formula, system, method, Bader charge of the reacting Ru atom at the transition state [e], Bader charge of the reacting C atom at the transition state [e], Bader charge of the reacting H atom at the transition state [e]
pristine Ru(0001), "reaction SiMe2Cl2 → C2H5Cl2Si* + H* (by C-H scission; SiMe2Cl2 = dichlorodimethylsilane), surface cell area 1.01 nm²", r2SCAN+rVV10, 0.04, -1.00, 0.00